gas-phase ion-pair formation e⁻ + GeMe2Cl → GeMeCl⁺ + CH3⁻ + e⁻
functional: B2GP-PLYP-D3(BJ)//ωB97X-D3(BJ)
remark: not checked against measurements
0 K thermochemical threshold energy: 10.48 eV

the gas-phase ion-pair formation e⁻ + WOS2 → WOS⁺ + S⁻ + e⁻
functional: CCSD(T)//ωB97X-D3(BJ)
remark: not checked against measurements; some of this molecule's thresholds have a large triples correction
0 K thermochemical threshold energy: 10.88 eV

gas-phase dissociative ionization e⁻ + GaMe(NH2)2 → GaMe(NH2)⁺ + NH2 + 2 e⁻
functional: ωB97M-V//ωB97X-D3(BJ)
remark: not checked against measurements
0 K thermochemical threshold energy: 10.11 eV

gas-phase EI fragmentation pathway CH₂Br₂ + e⁻ → CHBr₂ + H⁺ + 2e⁻
functional: PBE0-D3(BJ)//ωB97X-D3(BJ)
0 K thermochemical threshold energy: 17.59 eV

dissociative attachment of a free electron to C₂HF₅ (gas phase, products C₂F₅⁻ and H), parent molecule: pentafluoroethane
functional: PBE0-D3(BJ)//ωB97X-D3(BJ)
remark: not checked against measurements
0 K thermochemical threshold energy: 2.55 eV

gas-phase dissociative electron attachment e⁻ + GaH(NMe3) → Ga(NMe3) + H⁻
functional: CCSD(T)//ωB97X-D3(BJ)
remark: not checked against measurements
0 K thermochemical threshold energy: 2.19 eV

gas-phase dissociative electron attachment e⁻ + BCl2(NHMe) → BCl2⁻ + NHMe
functional: ωB97M-V//ωB97X-D3(BJ)
remark: not checked against measurements
0 K thermochemical threshold energy: 4.25 eV

gas-phase DI process e⁻ + InH(OH)₂ → 2e⁻ + InH(OH)⁺ + OH
functional: B2GP-PLYP-D3(BJ)//ωB97X-D3(BJ)
remark: not checked against measurements
0 K thermochemical threshold energy: 10.82 eV

gas-phase dissociative ionization e⁻ + IrCp(CO)(NCMe) → IrCp(CO) + MeCN⁺ + 2 e⁻, NCMe: acetonitrile
functional: r2SCAN-D4//ωB97X-D3(BJ)
remark: not checked against measurements; a ground state's spin is unsure
0 K thermochemical threshold energy: 13.36 eV

electron-impact ion-pair formation from gas-phase AlClI giving AlI⁺ and Cl⁻
functional: r2SCAN-D4//ωB97X-D3(BJ)
remark: not checked against measurements
0 K thermochemical threshold energy: 8.33 eV

gas-phase dissociative electron attachment e⁻ + Ir(acac)(CO)2 → Ir(CO)2⁻ + acac, acac: acetylacetonato
functional: r2SCAN-D4//ωB97X-D3(BJ)
remark: not checked against measurements
0 K thermochemical threshold energy: 2.44 eV

gas-phase ion-pair formation e⁻ + RhCp(chd) → RhCp⁻ + chd⁺ + e⁻, chd: 1,3-cyclohexadiene
functional: B2GP-PLYP-D3(BJ)//ωB97X-D3(BJ)
remark: not checked against measurements; the double hybrid and the other functionals disagree
0 K thermochemical threshold energy: 11.27 eV

NiCl⁺ + F + 2e⁻ channel in electron ionization of gaseous NiFCl
functional: CCSD(T)//ωB97X-D3(BJ)
remark: not checked against measurements
0 K thermochemical threshold energy: 14.05 eV

gas-phase dissociative ionization e⁻ + Ni(PMe3) → Ni + PMe3⁺ + 2 e⁻
functional: ωB97M-V//ωB97X-D3(BJ)
remark: not checked against measurements; unsure, as CCSD(T) disagrees; the double hybrid and the other functionals disagree; a ground state's spin is unsure
0 K thermochemical threshold energy: 8.88 eV

gas-phase dissociative electron attachment e⁻ + MoCl(NMe2) → MoCl + NMe2⁻
functional: B2GP-PLYP-D3(BJ)//ωB97X-D3(BJ)
remark: not checked against measurements
0 K thermochemical threshold energy: 2.68 eV

gas-phase dissociative ionization e⁻ + BCl2(NHMe) → BCl(NHMe)⁺ + Cl + 2 e⁻
functional: CCSD(T)//ωB97X-D3(BJ)
remark: not checked against measurements
0 K thermochemical threshold energy: 11.79 eV

gas-phase dissociative ionization e⁻ + SiPhF3 → SiPhF2 + F⁺ + 2 e⁻
functional: B2GP-PLYP-D3(BJ)//ωB97X-D3(BJ)
remark: not checked against measurements
0 K thermochemical threshold energy: 24.31 eV

the gas-phase dissociative ionization e⁻ + SiF3(NHMe) → SiF2(NHMe) + F⁺ + 2 e⁻
functional: CCSD(T)//ωB97X-D3(BJ)
remark: not checked against measurements
0 K thermochemical threshold energy: 24.40 eV

dissociative attachment of a free electron to C₂HCl₃ (gas phase, products CCl₂CCl⁻ and H), parent molecule: trichloroethylene
functional: ωB97M-V//ωB97X-D3(BJ)
remark: not checked against measurements
0 K thermochemical threshold energy: 2.09 eV

gas-phase DEA reaction AlH₂Br + e⁻ → AlHBr + H⁻
functional: B2GP-PLYP-D3(BJ)//ωB97X-D3(BJ)
remark: not checked against measurements
0 K thermochemical threshold energy: 2.93 eV

gas-phase DEA reaction GaI₃ + e⁻ → GaI₂ + I⁻
functional: CCSD(T)//ωB97X-D3(BJ)
remark: not checked against measurements
0 K thermochemical threshold energy: -0.17 eV

gas-phase dissociative ionization e⁻ + ZnEt(NHMe) → ZnEt + NHMe⁺ (rearranged) + 2 e⁻
functional: PBE0-D3(BJ)//ωB97X-D3(BJ)
remark: not checked against measurements
0 K thermochemical threshold energy: 9.11 eV

gas-phase EI fragmentation pathway RhBr(CO) + e⁻ → Rh(CO) + Br⁺ + 2e⁻
functional: ωB97M-V//ωB97X-D3(BJ)
remark: not checked against measurements
0 K thermochemical threshold energy: 14.40 eV

fragmentation of the vapor-phase pyridine complex CoCl₂(C5H5N) on electron capture into Cl⁻ and CoCl(C5H5N), py: pyridine
functional: r2SCAN-D4//ωB97X-D3(BJ)
remark: not checked against measurements
0 K thermochemical threshold energy: 0.13 eV

the gas-phase dissociative electron attachment e⁻ + OsO2F → OsOF⁻ + O
functional: CCSD(T)//ωB97X-D3(BJ)
remark: not checked against measurements; some of this molecule's thresholds have a large triples correction
0 K thermochemical threshold energy: 3.19 eV

gas-phase DEA reaction POI + e⁻ → PO + I⁻
functional: ωB97M-V//ωB97X-D3(BJ)
remark: not checked against measurements
0 K thermochemical threshold energy: -0.67 eV

the gas-phase dissociative electron attachment e⁻ + ZnEt(SH) → ZnEt + SH⁻
functional: ωB97M-V//ωB97X-D3(BJ)
remark: not checked against measurements
0 K thermochemical threshold energy: 1.41 eV

gas-phase dissociative electron attachment e⁻ + RhCp(N2) → RhCp⁻ + N2
functional: ωB97M-V//ωB97X-D3(BJ)
remark: not checked against measurements; a ground state's spin is unsure
0 K thermochemical threshold energy: 0.13 eV

gas-phase dissociative ionization e⁻ + NiPr → iPr⁺ + N + 2 e⁻, parent molecule: isopropylnitrene
functional: ωB97M-V//ωB97X-D3(BJ)
remark: not checked against measurements
0 K thermochemical threshold energy: 10.38 eV

gas-phase ion-pair formation e⁻ + AsH2Ph → AsHPh⁺ + H⁻ + e⁻
functional: CCSD(T)//ωB97X-D3(BJ)
remark: not checked against measurements
0 K thermochemical threshold energy: 9.86 eV

OsCl(g) + e⁻ → Os(g) + Cl⁻(g)
functional: B2GP-PLYP-D3(BJ)//ωB97X-D3(BJ)
remark: not checked against measurements; includes a large, rough spin-orbit shift
0 K thermochemical threshold energy: 0.03 eV

BF(OH)⁻ formation through loss of neutral OH in DEA to gaseous BF(OH)₂
functional: ωB97M-V//ωB97X-D3(BJ)
remark: not checked against measurements
0 K thermochemical threshold energy: 5.52 eV